DFT results

| Crystal | Symmetry | System | Functional | Remark | Result |
|---|---|---|---|---|---|
| Ba₂La₂NbAs₅ | P2₁/m, no. 11 | - | r2SCAN | - | formation energy per atom -1.37 eV atom⁻¹ |
| LuFe₄As₂ | P4₂/mnm, no. 136 | - | r2SCAN | - | atomic volume 14.8 A^3/atom |
| Fe3Co2Si3 | I-42d | - | r2SCAN | - | maximum magnetic moment on an individual atom 2.90 μB; magnetization 0.84 T; abs(P(EF)) 85 %; min(E_non-FM) − EFM 71 meV per magnetic atom |
| Ba₂Sr₂BiSbTe | P2₁2₁2₁, no. 19 | - | AMSET (on r²SCAN's bands) | - | electron mobility μn in the solar cell 5.9 cm²/Vs; hole mobility μp in the solar cell 38.9 cm²/Vs |
| Li₂Ru₂Ge₂B | I4/mmm, no. 139 | - | r2SCAN | - | atomic volume 15.6 A^3/atom |
| Zn₃CoTaN₄ | Cmm2, no. 35 | - | r2SCAN | - | theoretical density 7.25 g/cc; energy relative to competing phases 251 meV/atom; cohesive energy Ec 4.25 eV atom⁻¹ |
| Zn₂SnSb₂ | Cmcm, no. 63 | start: HSE06 | G₀W₀@HSE06 with spin-orbit coupling | - | G₀W₀ margin of the topological class 0.27 eV; signed inversion gap at the G0W0 level (negative when bands are inverted) 0.27 eV; lasting inversion energy from one-shot GW 0.27 eV |
| CaIrO₃F | Pca2₁, no. 29 | - | r2SCAN | - | formation energy per atom -2.09 eV atom⁻¹ |
| MgWAg2 | P4/nmm | - | r2SCAN | - | atomic volume 17.3 A^3/atom |
| Ni₂Pd₆H | Fm-3m, no. 225 | (111) face | r2SCAN | - | work function 4.98 eV |
| La₂Fe₃Sn₅ | Pmma, no. 51 | - | r2SCAN | - | atomic volume 23.5 A^3/atom |
| TcSi2 | I4/mmm | - | r2SCAN | - | shear modulus G 125 GPa; Young's modulus of elasticity 316 GPa |
| LaHfSbO₆ | C2/c, no. 15 | - | r²SCAN+rVV10 | - | atomic volume 14.1 A^3/atom |
| SnSe₃ | C2/m, no. 12 | - | r²SCAN+rVV10 | - | theoretical density 4.25 g/cc; energy relative to competing phases 149 meV/atom; cohesive energy Ec 3.08 eV atom⁻¹ |
| Ta3SiBi2 | Cm | - | r²SCAN+rVV10 | - | theoretical density 11.91 g/cc; energy relative to competing phases 94 meV/atom; cohesive energy Ec 6.05 eV atom⁻¹; DOS(EF) 0.48 per eV per atom |
| Ba2Al2Te5 | C2/c | - | r2SCAN | - | atomic volume 38.0 A^3/atom |
| BaO | P-43m, no. 215 | - | DD-r²SCANH with spin-orbit coupling | - | difference between the lowest direct and fundamental band gaps (E_dir − Eg) in DD-r2SCANH 0.00 eV |
| γ-CuBr | F-43m, no. 216 | - | r²SCAN-L | - | net magnetization 0.00 μ_B/atom |
| YTaF₈ | P-1, no. 2 | - | r²SCAN+rVV10 | - | net magnetization 0.00 μ_B/atom |
| Cu₂RuO₄ | P-1, no. 2 | - | r2SCAN | - | atomic volume 10.2 A^3/atom |
| MnAl₁₂ | Im-3, no. 204 | (100) face | r2SCAN | - | work function 4.02 eV |
| CdGaTe2I | Cm | - | r²SCAN+rVV10 | - | theoretical density 5.47 g/cc; energy relative to competing phases 34 meV/atom; cohesive energy Ec 2.65 eV atom⁻¹ |
| Ca₂Cu₃Mn₃Tc₈O₂₄ | P-4m2, no. 115 | - | r²SCAN+U | the magnetic order is undecided | maximum magnetic moment on an individual atom 4.27 μB; magnetization 0.38 T; abs(P(EF)) 97 %; min(E_non-FM) − EFM -163 meV per magnetic atom |
| In8C | R-3m | - | r2SCAN | - | net magnetization 0.00 μ_B/atom |